Relaxed structures from a DFT study of Ag on Ir's site at the 1/2⟨110⟩ 60° dislocation in Ir (Fm-3m)

They can include metastable forms and reference structures, such as a clean host or a free molecule. Learned potentials proposed many of the starting structures, and made any amorphous part.

The defect in the dipole's cell (AgIr629), relaxed in PBEsol with the first 429 atoms held:
630
Lattice="41.2196 0 -0.6772 1.2199 26.5685 0.7014 0 0 8.1259" pbc="T T T"
Ir 29.19 1.041 -0.292
Ir 24.336 1.26 -0.314
Ir 26.027 3.374 -0.24
Ir 27.737 5.492 -0.171
Ir 22.82 5.698 -0.175
Ir 24.94 7.872 -0.109
Ir 20.484 8.04 -0.073
Ir 26.536 10.019 -0.053
Ir 41.806 18.627 -0.056
Ir 16.011 7.983 0.024
Ir 21.998 10.23 -0.01
Ir 28.119 12.183 -0.007
Ir 23.564 12.403 0.025
Ir 29.71 14.351 0.036
Ir 17.475 10.246 0.074
Ir 19.005 12.484 0.07
Ir 25.146 14.57 0.064
Ir 15.953 14.682 0.139
Ir 20.551 14.695 0.09
Ir 31.289 16.51 0.081
Ir 26.728 16.74 0.107
Ir 22.118 16.889 0.12
Ir 37.31 18.581 0.092
Ir 32.864 18.65 0.14
Ir 12.946 10.178 0.213
Ir 14.444 12.432 0.158
Ir 11.351 14.57 0.23
Ir 28.342 18.902 0.157
Ir 23.715 19.074 0.159
Ir 35.217 20.875 0.216
Ir 30.177 21.048 0.21
Ir 25.382 21.24 0.206
Ir 11.497 7.925 0.259
Ir 9.859 12.287 0.304
Ir 40.238 20.882 0.269
Ir 36.831 23.016 0.337
Ir 31.897 23.159 0.285
Ir 27.056 23.379 0.269
Ir 28.732 25.497 0.338
Ir 23.893 25.694 0.313
Ir 8.376 9.992 0.387
Ir 6.76 14.384 0.36
Ir 3.665 16.476 0.445
Ir 33.594 25.281 0.363
Ir 41.779 23.073 0.463
Ir 7.292 1.122 0.678
Ir 8.803 3.365 0.669
Ir 10.305 5.602 0.677
Ir 12.145 1.304 0.775
Ir 17.028 1.386 0.948
Ir 13.699 3.519 0.879
Ir 21.9 1.357 1.022
Ir 18.641 3.585 1.041
Ir 26.766 1.15 1.052
Ir 28.447 3.265 1.122
Ir 23.597 3.489 1.104
Ir 15.245 5.711 1.092
Ir 25.317 5.599 1.183
Ir 20.22 5.746 1.175
Ir 27.206 7.746 1.238
Ir 18.258 8.008 1.315
Ir 22.705 7.995 1.259
Ir 24.265 10.141 1.319
Ir 3.972 20.985 1.343
Ir 19.733 10.259 1.379
Ir 25.842 12.299 1.363
Ir 21.284 12.469 1.398
Ir 27.432 14.466 1.405
Ir 22.851 14.649 1.43
Ir 39.549 18.618 1.397
Ir 5.482 23.209 1.39
Ir 6.988 25.452 1.382
Ir 13.752 7.978 1.495
Ir 15.216 10.219 1.49
Ir 16.726 12.467 1.462
Ir 13.652 14.636 1.533
Ir 18.251 14.704 1.465
Ir 29.015 16.632 1.451
Ir 24.428 16.827 1.468
Ir 15.171 16.891 1.512
Ir 19.802 16.921 1.481
Ir 35.088 18.574 1.476
Ir 30.62 18.785 1.506
Ir 12.038 19.034 1.535
Ir 26.037 19 1.513
Ir 16.707 19.131 1.51
Ir 21.382 19.122 1.511
Ir 8.789 21.141 1.481
Ir 13.537 21.285 1.504
Ir 18.272 21.353 1.531
Ir 10.291 23.387 1.456
Ir 15.081 23.522 1.514
Ir 11.82 25.629 1.454
Ir 12.154 12.372 1.579
Ir 9.054 14.484 1.645
Ir 10.546 16.768 1.584
Ir 7.398 18.868 1.626
Ir 32.638 20.94 1.566
Ir 37.769 20.859 1.583
Ir 27.77 21.151 1.564
Ir 23.007 21.306 1.554
Ir 29.471 23.274 1.63
Ir 24.653 23.467 1.613
Ir 19.867 23.557 1.579
Ir 16.652 25.742 1.564
Ir 21.483 25.749 1.647
Ir 9.222 7.81 1.74
Ir 10.664 10.097 1.656
Ir 7.565 12.187 1.735
Ir 5.95 16.577 1.71
Ir 39.316 23.04 1.737
Ir 34.341 23.053 1.656
Ir 31.159 25.386 1.703
Ir 26.309 25.604 1.682
Ir 2.84 18.652 1.851
Ir 9.719 1.218 2.072
Ir 11.224 3.461 2.081
Ir 14.583 1.353 2.225
Ir 19.468 1.397 2.347
Ir 16.165 3.555 2.34
Ir 12.782 5.647 2.277
Ir 29.19 1.041 2.416
Ir 24.336 1.26 2.395
Ir 21.138 3.581 2.435
Ir 1.477 20.935 2.418
Ir 26.027 3.374 2.469
Ir 27.737 5.492 2.538
Ir 17.706 5.741 2.507
Ir 22.82 5.698 2.534
Ir 24.94 7.872 2.6
Ir 20.484 8.04 2.636
Ir 16.011 7.983 2.732
Ir 26.536 10.019 2.656
Ir 21.998 10.23 2.698
Ir 28.119 12.183 2.702
Ir 23.564 12.403 2.733
Ir 29.71 14.351 2.745
Ir 41.806 18.627 2.653
Ir 3.046 23.114 2.665
Ir 17.475 10.246 2.783
Ir 19.005 12.484 2.778
Ir 25.146 14.57 2.772
Ir 15.953 14.682 2.848
Ir 20.551 14.695 2.799
Ir 31.289 16.51 2.79
Ir 26.728 16.74 2.816
Ir 17.486 16.921 2.847
Ir 22.118 16.889 2.828
Ir 37.31 18.581 2.8
Ir 32.864 18.65 2.849
Ir 6.395 21.055 2.807
Ir 11.166 21.22 2.848
Ir 7.888 23.301 2.78
Ir 12.688 23.464 2.837
Ir 9.407 25.544 2.772
Ir 12.946 10.178 2.922
Ir 14.444 12.432 2.867
Ir 11.351 14.57 2.938
Ir 12.857 16.839 2.896
Ir 28.342 18.902 2.866
Ir 9.711 18.96 2.923
Ir 14.371 19.093 2.871
Ir 19.045 19.142 2.863
Ir 23.715 19.074 2.867
Ir 35.217 20.875 2.925
Ir 30.177 21.048 2.919
Ir 25.382 21.24 2.915
Ir 15.905 21.333 2.87
Ir 20.639 21.343 2.898
Ir 17.475 23.554 2.904
Ir 14.233 25.7 2.857
Ir 11.497 7.925 2.968
Ir 9.859 12.287 3.013
Ir 8.244 16.68 2.993
Ir 40.238 20.882 2.977
Ir 36.831 23.016 3.045
Ir 31.897 23.159 2.993
Ir 27.056 23.379 2.977
Ir 22.258 23.529 2.953
Ir 28.732 25.497 3.046
Ir 23.893 25.694 3.022
Ir 19.07 25.762 2.969
Ir 8.376 9.992 3.096
Ir 6.76 14.384 3.069
Ir 5.106 18.754 3.079
Ir 33.594 25.281 3.072
Ir 3.665 16.476 3.154
Ir 41.779 23.073 3.171
Ir 7.292 1.122 3.386
Ir 8.803 3.365 3.377
Ir 10.305 5.602 3.386
Ir 12.145 1.304 3.484
Ir 13.699 3.519 3.587
Ir 17.028 1.386 3.657
Ir 21.9 1.357 3.731
Ir 18.641 3.585 3.749
Ir 26.766 1.15 3.761
Ir 28.447 3.265 3.831
Ir 23.597 3.489 3.813
Ir 15.245 5.711 3.801
Ir 25.317 5.599 3.892
Ir 20.22 5.746 3.883
Ir 27.206 7.746 3.947
Ir 18.258 8.008 4.023
Ir 22.705 7.995 3.968
Ir 24.265 10.141 4.028
Ir 19.733 10.259 4.088
Ir 25.842 12.299 4.071
Ir 21.284 12.469 4.106
Ir 27.432 14.466 4.114
Ir 22.851 14.649 4.139
Ir 39.549 18.618 4.106
Ir 3.972 20.985 4.051
Ir 5.482 23.209 4.098
Ir 6.988 25.452 4.091
Ir 13.752 7.978 4.203
Ir 15.216 10.219 4.199
Ir 16.726 12.467 4.17
Ir 13.652 14.636 4.241
Ir 18.251 14.704 4.174
Ir 29.015 16.632 4.16
Ir 24.428 16.827 4.177
Ir 15.171 16.891 4.221
Ir 19.802 16.921 4.19
Ir 35.088 18.574 4.184
Ir 30.62 18.785 4.215
Ir 12.038 19.034 4.244
Ir 26.037 19 4.222
Ir 16.707 19.132 4.218
Ir 21.382 19.122 4.219
Ir 8.789 21.141 4.19
Ir 13.537 21.285 4.213
Ir 18.272 21.353 4.239
Ir 10.291 23.387 4.164
Ir 15.081 23.522 4.222
Ir 11.82 25.629 4.163
Ir 12.154 12.372 4.288
Ir 10.546 16.768 4.292
Ir 7.398 18.868 4.335
Ir 32.638 20.94 4.275
Ir 37.769 20.859 4.292
Ir 27.77 21.151 4.273
Ir 23.007 21.306 4.263
Ir 29.471 23.274 4.339
Ir 24.653 23.467 4.322
Ir 19.867 23.557 4.287
Ir 16.652 25.742 4.273
Ir 9.222 7.81 4.449
Ir 10.664 10.097 4.365
Ir 7.565 12.187 4.444
Ir 9.054 14.484 4.353
Ir 5.95 16.577 4.419
Ir 39.316 23.04 4.446
Ir 34.341 23.053 4.365
Ir 31.159 25.386 4.411
Ir 26.309 25.604 4.39
Ir 21.483 25.749 4.355
Ir 2.84 18.652 4.56
Ir 9.719 1.218 4.78
Ir 11.224 3.461 4.79
Ir 14.583 1.353 4.933
Ir 16.165 3.555 5.048
Ir 12.782 5.647 4.985
Ir 29.19 1.041 5.125
Ir 24.336 1.26 5.103
Ir 19.468 1.397 5.056
Ir 21.138 3.581 5.144
Ir 1.477 20.935 5.127
Ir 26.027 3.374 5.178
Ir 27.737 5.492 5.246
Ir 17.706 5.741 5.216
Ir 22.82 5.698 5.243
Ir 24.94 7.872 5.308
Ir 20.484 8.04 5.344
Ir 16.011 7.983 5.441
Ir 26.536 10.019 5.365
Ir 21.998 10.23 5.407
Ir 28.119 12.183 5.411
Ir 23.564 12.403 5.442
Ir 41.806 18.627 5.361
Ir 3.046 23.114 5.374
Ir 17.475 10.246 5.492
Ir 19.005 12.484 5.487
Ir 29.71 14.351 5.454
Ir 25.146 14.57 5.481
Ir 20.551 14.695 5.508
Ir 31.289 16.51 5.499
Ir 26.728 16.74 5.525
Ir 22.118 16.889 5.537
Ir 37.31 18.581 5.509
Ir 6.395 21.055 5.516
Ir 7.888 23.301 5.489
Ir 12.688 23.464 5.546
Ir 9.407 25.544 5.481
Ir 12.946 10.178 5.63
Ir 14.444 12.432 5.576
Ir 11.351 14.57 5.647
Ir 15.953 14.682 5.556
Ir 12.857 16.839 5.605
Ir 17.486 16.921 5.556
Ir 32.864 18.65 5.557
Ir 28.342 18.902 5.574
Ir 9.711 18.96 5.631
Ir 14.371 19.093 5.58
Ir 19.045 19.142 5.572
Ir 23.715 19.074 5.576
Ir 35.217 20.875 5.634
Ir 30.177 21.048 5.628
Ir 11.166 21.22 5.557
Ir 25.382 21.24 5.623
Ir 15.905 21.333 5.579
Ir 20.639 21.343 5.607
Ir 17.475 23.554 5.613
Ir 14.233 25.7 5.565
Ir 11.497 7.925 5.676
Ir 9.859 12.287 5.722
Ir 8.244 16.68 5.702
Ir 40.238 20.882 5.686
Ir 31.897 23.159 5.702
Ir 27.056 23.379 5.686
Ir 22.258 23.529 5.662
Ir 23.893 25.694 5.73
Ir 19.07 25.762 5.678
Ir 8.376 9.992 5.804
Ir 6.76 14.384 5.778
Ir 5.106 18.754 5.788
Ir 36.831 23.016 5.754
Ir 33.594 25.281 5.78
Ir 28.732 25.497 5.755
Ir 3.665 16.476 5.862
Ir 41.779 23.073 5.88
Ir 7.292 1.122 6.095
Ir 8.803 3.365 6.086
Ir 10.305 5.602 6.094
Ir 12.145 1.304 6.192
Ir 13.699 3.519 6.296
Ir 17.028 1.386 6.366
Ir 21.9 1.357 6.439
Ir 26.766 1.15 6.47
Ir 28.447 3.265 6.539
Ir 23.597 3.489 6.521
Ir 18.641 3.585 6.458
Ir 15.245 5.711 6.509
Ir 25.317 5.599 6.6
Ir 20.22 5.746 6.592
Ir 27.206 7.746 6.655
Ir 18.258 8.008 6.732
Ir 22.705 7.995 6.677
Ir 24.265 10.141 6.737
Ir 19.733 10.259 6.796
Ir 25.842 12.299 6.78
Ir 21.284 12.469 6.815
Ir 27.432 14.466 6.823
Ir 22.851 14.649 6.848
Ir 39.549 18.618 6.814
Ir 3.972 20.985 6.76
Ir 5.482 23.209 6.807
Ir 6.988 25.452 6.799
Ir 13.752 7.978 6.912
Ir 15.216 10.219 6.908
Ir 16.726 12.467 6.879
Ir 18.251 14.704 6.882
Ir 29.015 16.632 6.869
Ir 24.428 16.827 6.886
Ir 15.171 16.891 6.929
Ir 19.802 16.921 6.899
Ir 35.088 18.574 6.893
Ir 30.62 18.785 6.923
Ir 26.037 19 6.931
Ir 16.707 19.132 6.927
Ir 21.382 19.122 6.928
Ir 8.789 21.141 6.899
Ir 13.537 21.285 6.922
Ir 18.272 21.353 6.948
Ir 10.291 23.387 6.873
Ir 15.081 23.522 6.931
Ir 11.82 25.629 6.871
Ir 12.154 12.372 6.997
Ir 13.652 14.636 6.95
Ir 10.546 16.768 7.001
Ir 7.398 18.868 7.043
Ir 12.038 19.034 6.952
Ir 32.638 20.94 6.983
Ir 37.769 20.859 7.001
Ir 27.77 21.151 6.981
Ir 23.007 21.306 6.971
Ir 29.471 23.274 7.048
Ir 24.653 23.467 7.03
Ir 19.867 23.557 6.996
Ir 16.652 25.742 6.982
Ir 10.664 10.097 7.074
Ir 9.054 14.484 7.062
Ir 5.95 16.577 7.128
Ir 34.341 23.053 7.074
Ir 31.159 25.386 7.12
Ir 26.309 25.604 7.099
Ir 21.483 25.749 7.064
Ir 9.222 7.81 7.158
Ir 7.565 12.187 7.153
Ir 39.316 23.04 7.155
Ir 2.84 18.652 7.269
Ir 9.719 1.218 7.489
Ir 11.224 3.461 7.498
Ir 14.583 1.353 7.642
Ir 12.782 5.647 7.694
Ir 19.468 1.397 7.765
Ir 16.165 3.555 7.757
Ir 1.477 20.935 7.836
Ir 21.138 3.581 7.852
Ir 17.706 5.741 7.925
Ir 3.046 23.114 8.083
Ir 6.395 21.055 8.225
Ir 7.888 23.301 8.198
Ir 9.407 25.544 8.19
Ir 12.857 16.839 8.313
Ir 17.486 16.921 8.265
Ir 9.711 18.96 8.34
Ir 14.371 19.093 8.289
Ir 19.045 19.142 8.28
Ir 11.166 21.22 8.266
Ir 15.905 21.333 8.287
Ir 20.639 21.343 8.316
Ir 12.688 23.464 8.254
Ir 17.475 23.554 8.321
Ir 14.233 25.7 8.274
Ir 8.244 16.68 8.411
Ir 22.258 23.529 8.371
Ir 19.07 25.762 8.387
Ir 5.106 18.754 8.497
Ir 34.024 0.877 -0.261
Ir 38.848 0.852 -0.192
Ir 35.637 3.051 -0.194
Ir 30.853 3.169 -0.224
Ir 32.508 5.322 -0.163
Ir 40.43 3.064 -0.132
Ir 37.217 5.218 -0.145
Ir 34.144 7.499 -0.118
Ag 38.82 7.463 -0.113
Ir 29.501 7.64 -0.119
Ir 35.744 9.686 -0.085
Ir 40.386 9.738 -0.11
Ir 31.113 9.81 -0.072
Ir 37.292 11.906 -0.064
Ir 38.824 14.134 -0.053
Ir 40.341 16.379 -0.073
Ir 32.691 11.984 -0.032
Ir 34.265 14.157 0.004
Ir 35.822 16.353 0.029
Ir 5.271 12.091 0.448
Ir 38.462 25.213 0.425
Ir 2.277 7.55 0.545
Ir 6.922 7.704 0.468
Ir 3.775 9.812 0.504
Ir 2.17 14.206 0.518
Ir 2.463 0.949 0.603
Ir 3.998 3.19 0.607
Ir 0.751 5.308 0.563
Ir 5.506 5.436 0.586
Ir 0.673 11.957 0.553
Ir 36.43 0.843 1.119
Ir 31.608 0.941 1.074
Ir 33.247 3.095 1.144
Ir 38.034 3.044 1.187
Ir 39.626 5.228 1.244
Ir 34.876 5.272 1.2
Ir 30.129 5.397 1.186
Ir 31.813 7.558 1.235
Ir 36.45 7.47 1.257
Ir 41.192 7.5 1.25
Ir 33.419 9.738 1.276
Ir 38.041 9.717 1.279
Ir 28.818 9.905 1.289
Ir 34.991 11.925 1.309
Ir 39.591 11.919 1.268
Ir 30.4 12.074 1.334
Ir 36.544 14.128 1.335
Ir 41.104 14.164 1.256
Ir 38.083 16.355 1.339
Ir 2.131 25.277 1.271
Ir 31.986 14.24 1.376
Ir 33.557 16.404 1.414
Ir 36.025 25.218 1.743
Ir 6.08 9.894 1.807
Ir 4.466 14.288 1.794
Ir 40.907 25.24 1.844
Ir 0.051 0.881 1.905
Ir 1.604 3.118 1.933
Ir 3.133 5.361 1.928
Ir 4.608 7.619 1.871
Ir 1.466 9.749 1.897
Ir 2.974 12.013 1.861
Ir 1.387 16.411 1.887
Ir 4.875 1.031 1.997
Ir 6.399 3.274 1.99
Ir 7.893 5.521 1.958
Ir 34.019 0.872 2.447
Ir 38.848 0.85 2.517
Ir 35.642 3.055 2.515
Ir 30.853 3.169 2.485
Ir 32.505 5.321 2.545
Ir 40.432 3.063 2.576
Ir 37.252 5.26 2.556
Ir 34.142 7.5 2.59
Ir 38.822 7.47 2.627
Ir 29.5 7.641 2.59
Ir 35.732 9.695 2.627
Ir 40.364 9.696 2.59
Ir 31.112 9.81 2.636
Ir 37.29 11.908 2.647
Ir 40.341 16.378 2.635
Ir 32.692 11.983 2.676
Ir 38.825 14.136 2.656
Ir 34.265 14.159 2.713
Ir 35.822 16.355 2.738
Ir 4.559 25.355 2.693
Ir 38.462 25.213 3.134
Ir 6.924 7.704 3.177
Ir 3.777 9.814 3.212
Ir 5.271 12.091 3.156
Ir 2.172 14.212 3.226
Ir 2.464 0.947 3.312
Ir 3.997 3.19 3.315
Ir 0.763 5.3 3.273
Ir 5.509 5.436 3.295
Ir 2.279 7.549 3.251
Ir 0.672 11.954 3.262
Ir 36.431 0.845 3.827
Ir 31.608 0.942 3.783
Ir 38.032 3.047 3.894
Ir 33.251 3.097 3.852
Ir 34.878 5.272 3.908
Ir 39.616 5.26 3.936
Ir 30.128 5.398 3.895
Ir 36.481 7.47 3.947
Ir 41.162 7.495 3.943
Ir 31.827 7.557 3.943
Ir 33.416 9.741 3.985
Ir 38.049 9.685 3.97
Ir 28.818 9.905 3.998
Ir 34.988 11.927 4.018
Ir 39.592 11.915 3.974
Ir 30.4 12.074 4.043
Ir 36.547 14.113 4.042
Ir 41.104 14.16 3.964
Ir 38.082 16.355 4.048
Ir 2.133 25.275 3.981
Ir 31.986 14.24 4.084
Ir 33.557 16.404 4.123
Ir 6.081 9.893 4.516
Ir 4.466 14.287 4.503
Ir 36.026 25.218 4.452
Ir 0.043 0.894 4.612
Ir 1.607 3.116 4.642
Ir 3.136 5.359 4.637
Ir 4.594 7.618 4.581
Ir 1.462 9.749 4.604
Ir 2.972 12.012 4.569
Ir 1.386 16.411 4.596
Ir 40.91 25.239 4.552
Ir 4.876 1.031 4.706
Ir 6.4 3.274 4.699
Ir 7.892 5.521 4.667
Ir 34.019 0.872 5.155
Ir 38.847 0.85 5.225
Ir 35.642 3.055 5.222
Ir 30.853 3.169 5.194
Ir 40.432 3.063 5.287
Ir 32.505 5.32 5.254
Ir 37.251 5.259 5.284
Ir 34.143 7.5 5.301
Ir 38.823 7.466 5.271
Ir 29.5 7.641 5.298
Ir 35.733 9.694 5.331
Ir 40.363 9.696 5.316
Ir 31.112 9.81 5.345
Ir 40.341 16.378 5.344
Ir 37.291 11.907 5.355
Ir 32.692 11.983 5.386
Ir 38.825 14.137 5.364
Ir 34.265 14.159 5.421
Ir 35.822 16.354 5.446
Ir 4.558 25.356 5.402
Ir 38.462 25.213 5.842
Ir 6.924 7.704 5.885
Ir 3.777 9.814 5.92
Ir 5.271 12.091 5.865
Ir 2.172 14.212 5.933
Ir 2.464 0.948 6.021
Ir 3.997 3.19 6.025
Ir 0.764 5.3 5.979
Ir 5.508 5.435 6.004
Ir 2.279 7.549 5.962
Ir 0.672 11.954 5.97
Ir 36.43 0.842 6.535
Ir 31.607 0.942 6.491
Ir 38.033 3.044 6.602
Ir 33.247 3.095 6.559
Ir 39.625 5.228 6.627
Ir 34.875 5.271 6.615
Ir 30.13 5.397 6.603
Ir 36.451 7.466 6.64
Ir 41.193 7.499 6.635
Ir 31.814 7.558 6.652
Ir 33.42 9.738 6.694
Ir 38.043 9.715 6.665
Ir 28.818 9.905 6.707
Ir 34.991 11.925 6.727
Ir 39.591 11.92 6.682
Ir 41.105 14.164 6.671
Ir 2.132 25.275 6.689
Ir 30.4 12.074 6.752
Ir 36.544 14.128 6.752
Ir 31.986 14.239 6.793
Ir 33.557 16.404 6.832
Ir 38.083 16.355 6.756
Ir 6.08 9.894 7.224
Ir 4.466 14.288 7.212
Ir 36.025 25.218 7.16
Ir 0.051 0.881 7.321
Ir 3.133 5.361 7.346
Ir 4.608 7.619 7.288
Ir 1.465 9.749 7.312
Ir 2.974 12.013 7.277
Ir 1.386 16.411 7.305
Ir 40.907 25.24 7.26
Ir 4.876 1.031 7.414
Ir 1.604 3.118 7.351
Ir 6.399 3.274 7.407
Ir 7.893 5.521 7.376
Ir 4.559 25.355 8.111
